Computed values

## gas-phase reaction Al(acac)Cl2 → Al(acac)Cl + Cl, acac: acetylacetonate
ωB97M(2)//PBE0-D3(BJ) results
remark: not checked against measurements
reaction enthalpy at 298 K: 522.4 kJ/mol

## 6-atom magnesium nucleus on the surface of monolayer WSe2, no reaction with the surface
PBEsol results
remark: the same calculation in r2SCAN+rVV10 missed its lab check; rests on an intact structure that is metastable against reacting with the surface
energy of the heaped or upright form less the flat-lying form: 0.21 eV

## H loss from cyclo[C(CH2)CHCHCHCH]* to the surface, giving cyclo[C(CH)CHCHCHCH]* + H*, on Ru(0001)
optB88-vdW//rev-vdW-DF2 results
remark: the same calculation in rev-vdW-DF2 missed its lab check
activation barrier from the adsorbed reactant: 0.84 eV
energy of the transition state relative to the gas-phase reactant: -2.77 eV

## clean Mo(110), reaction [C6H5N]H* + SiH3(NiPr2) → [C6H5N]SiH3* + HNiPr2 (SiH3(NiPr2) = (diisopropylamino)silane) at a full inhibitor layer of aniline (bound by aniline → C6H6N* + ½ H2; 2.6 per nm²), supercell area of 1.54 nm²
optB88-vdW//r²SCAN+rVV10 results
remark: not checked against measurements
reaction energy (from the separated reactants to the adsorbed products): -0.63 eV
reaction energy (from the separated reactants to the separated products): 0.11 eV

## pyrrole adsorbed on bare RuAl(110), coverage 1.00 per nm², intact
r²SCAN+rVV10 results
net Bader charge on the adsorbate: -0.69 e
work function change on adsorption: -1.00 eV

## Bi3Sr2 (No. 52), r2SCAN-optimized geometry, lattice parameters a > b > c
HSE06 + Boltzmann transport with a constant mean free path results
remark: the same calculation in r2SCAN missed its lab check; without dispersion, so weakly bound layers or chains may lie too far apart; so anisotropic that a polycrystal's value can lie far from the mean
apparent carrier density from the size of the mean Hall coefficient at 295 K: 0.929 ×10²² cm⁻³
Hall mobility at 295 K per nm of mean free path: 1.60 cm²/(V s)

## amorphous Al2O3 surface with an F coverage of 7.2 nm⁻², reaction Al* + 3 F* + Sn(acac)2(g) → Al vacancy + AlF2(acac)(g) + SnF(acac)(g) at a top Al atom (originally bonded to 2 O and 2 F), cell area 1.11 nm²
ωB97M-V//r²SCAN+rVV10 results
remark: r2SCAN+rVV10 missed its lab check on which materials etch; one patch of a glass that a learned potential made; the surface is metastable, as it has a lower form
overall reaction energy per atom removed: 1.80 eV

## Cu4Hf3Si2 (No. 189), at the r2SCAN equilibrium geometry
PBEsol results
ballistic conductance per area (across the (0001) plane): 0.260 ×10¹⁵ S/m²
ballistic conductance per area (across the (10-10) plane): 0.265 ×10¹⁵ S/m²
ballistic conductance per area (across the (11-20) plane): 0.259 ×10¹⁵ S/m²
ballistic conductance per area (across the (10-11) plane): 0.274 ×10¹⁵ S/m²

## reaction Ir(MeCp)(chd)* → Ir(chd)* + (MeCp)* on Ir(111) precovered with 1.2 (MeCp) per nm², 1.61 nm² cell, chd: 1,3-cyclohexadiene
harmonic transition-state theory on optB88-vdW//rev-vdW-DF2 results
remark: the same calculation in rev-vdW-DF2 missed its lab check on clean surfaces' barriers; the path may rise further; any barrier to entering the layer is left out; only an estimate, as no saddle converged; may be too fast, as any rise to the separated fragments isn't counted
log10 of the reaction probability per collision from the gas (300 °C, if the layer doesn't block it): -6.2

## amorphous oxide of In and Ga in the atomic ratio 3:1, O atom (bonded to 1 In and 2 Ga; 3.79 Å from the defect) at interstitial H (charge +1; as a hydroxyl; nearest metals In at 2.6 Å, In at 2.7 Å, In at 2.8 Å, Ga at 2.9 Å and In at 3.5 Å)
r2SCAN results
remark: such values missed their lab check; a learned potential made the glass
quadrupole coupling C_Q of ¹⁷O: 6.19 MHz
field-gradient asymmetry η: 0.36

## rock salt Al0.83Sc0.17N with Lu on 16.7% of the cation sites, stress-free, one quasi-random Al32Sc8Lu8N48 cell
PBEsol results
remark: the same calculation in r2SCAN+rVV10 missed its lab check
energy relative to the wurtzite phase: 91.3 meV per formula unit

## m-HfO2 (P21/c), +3% biaxial strain relative to the polar phase's (111) plane, lowest-energy orientation for this phase
PBEsol results
remark: not checked against measurements
mean static permittivity (at fixed strain): 19.6
static permittivity normal to the film (at fixed strain, with its long axis at about 55° to the film's normal, its twofold axis at about 55° to the film's normal and the normal within its obtuse angle): 19.8
mean optical permittivity: 5.09
lowest principal static permittivity (at fixed strain): 15.7
middle principal static permittivity (at fixed strain): 20.6
highest principal static permittivity (at fixed strain): 22.3

## •Ga≡N3 defect near the interface of Si3N4 on polar-face Al0.25Ga0.75N, 0.6 Å into the Al0.25Ga0.75N from interface 1, the metal face, (0001), of Al0.25Ga0.75N against Si3N4, total charge 0, reaction: Ga• + H2 → Ga-H + H
r2SCAN results
remark: one path at one site in one model; the released atom ends up bonded, not free; an end point may not be fully relaxed; more than one step, with one saddle converged; not checked against measurements
reverse barrier: 0.05 eV

## layer of SiH3 adsorbed on the nickel/silicon-terminated (010) face of NiSi (indexed with b < a < c), A = 1.16 nm²
rev-vdW-DF2 results
remark: not checked against measurements; at best metastable in rev-vdW-DF2
mean formation energy per adsorbate (0.9 per nm², against SiH4(g) and H2(g)): -0.88 eV
mean formation energy per adsorbate (2.6 per nm², against SiH4(g) and H2(g)): -0.89 eV
mean formation energy per adsorbate (6.1 per nm², against SiH4(g) and H2(g)): -0.83 eV
mean formation energy per adsorbate (7.8 per nm², against SiH4(g) and H2(g)): -0.56 eV

## BF3 + bare siloxane-terminated α-quartz SiO2(0001) system, molecular adsorption, coverage 0.70 nm⁻²
r²SCAN+rVV10 results
net Bader charge on the adsorbate: -0.02 e
vacuum level shift on adsorption: 0.10 eV

## rutile GeO2, Ga_{Ge} center, chemical potentials referenced to the elemental phases
rev-vdW-DF2 with HSE06 band edges results
remark: not checked against measurements
formation energy with Fermi level in mid gap: 0.45 eV
most stable charge with Fermi level in mid gap: -1 e

## SiF⁻ formation by electron attachment to gas-phase SiOF with loss of a neutral oxygen atom
B2GP-PLYP-D3(BJ)//ωB97X-D3(BJ) results
remark: not checked against measurements
thermochemical threshold energy at 0 K: 4.88 eV

## amorphous InGaZnO4 with 6.9 OH per nm², Zn atom (bonded to 2 Cl, and to 2 O of the surface) of intact adsorbed ZnCl2, coverage 0.86 per nm²
PBEsol ΔSCF on r²SCAN+rVV10 geometries results
remark: not checked against measurements; one small patch, and a learned potential made the glass; the surface is metastable, as it has a lower form; a bond of the surface opens
core-level Zn 2p3/2 binding-energy shift (relative to Zn bonded to 2 Cl in gaseous ZnCl2): -3.76 eV

## amorphous oxide of In and Zn in the atomic ratio 2:1, O atom (bonded to 3 In and 1 Zn; 3.61 Å from the defect) at interstitial H (charge -1; as a hydroxyl; nearest metals Zn at 2.2 Å, In at 2.6 Å, Zn at 2.9 Å, In at 3.1 Å and In at 3.1 Å)
LAK on r²SCAN geometries results
remark: such values missed their lab check; a learned potential made the glass; the structure isn't a minimum in HSE06; it may ionize in a larger cell; metals trap two of the electrons, and in HSE06 such forms are almost never as stable as charge +1; includes a lasting rearrangement of the glass
quadrupole coupling C_Q of ¹⁷O: 1.45 MHz

## the aqueous cleavage of the Si-Ge bond of SiH2(GeH3)-GeH3 (a cluster model of SiGe) by water, 3 further explicit waters, in pure water, associative path
ωB97M-V/SMD//B3LYP-D4 results
remark: this method missed its lab check; in ωB97M-V/SMD it lies below a neighboring minimum, so is no barrier from that side
Gibbs energy of the first transition state relative to the separated reactants (Si-O forms and 2 H transfers, 25 °C): 111.5 kJ/mol

## amorphous Si3N4 with 4.3 NH2 and 4.3 NH per nm², reaction N-H* + Mo(NMe2)4 → N-Mo(NMe2)3* + HNMe2 (Mo(NMe2)4 = tetrakis(dimethylamido)molybdenum) at a full inhibitor layer of acetylacetone (enol) (bound by Hacac + NH2* → C5H7O2* + NH3; 3.4 per nm²), less one molecule per cell,, 1.16 nm² cell, gas at 10 Pa
transition-state theory on r²SCAN+rVV10 results
remark: not checked against measurements; its edge-sharing tetrahedra may be unusually reactive; its electronic state is in doubt; one patch of a glass that a learned potential made; the slab has a lower form; with estimated vibrations
log10 of the net rate per site in s⁻¹, ignoring competing reactions (150 °C): -34.2
log10 of the net rate per site in s⁻¹, ignoring competing reactions (250 °C): -28.2
log10 of the net rate per site in s⁻¹, ignoring competing reactions (350 °C): -24.1

## amorphous silicon nitride with 20 at.% incorporated H (SiN:H, simulated as Si44N62H26), reaction Si-H + NH3 → Si-NH2 + H2 of one molecule with one Si-H bond, attack at Si bearing 1 H and 3 N, leaving H attached to 1 Si, at one 1.49 Å bond selected for a low-energy product
r²SCAN+rVV10 results
remark: this method missed its lab check on reaction energies; the glass is a bond-switching model; other bonds change too
free energy of reaction (each gas at 1 bar, with the by-product removed to the gas, 25 °C): -0.89 eV
free energy of reaction (each gas at 1 bar, with the by-product removed to the gas, 400 °C): -0.73 eV
free energy of reaction (each gas at 1 bar, with the by-product removed to the gas, 900 °C): -0.57 eV

## the gas-phase dissociative electron attachment e⁻ + TaCl4I → TaCl4⁻ + I
PBE0-D3(BJ)//ωB97X-D3(BJ) results
remark: not checked against measurements; includes a large, rough spin-orbit shift; a ground state's spin is unsure
thermochemical threshold energy at 0 K: 0.42 eV

## amorphous indium gallium zinc oxide (In:Ga:Zn = 2:1:3 in atomic ratio) with interstitial hydrogen, 162-atom model no. 4
r2SCAN results
remark: a learned potential made the glass; not checked against measurements
mean energy over all O sites, relative to the most stable form found (charge +1): 0.90 eV
standard deviation of the energy over all O sites (charge +1): 0.39 eV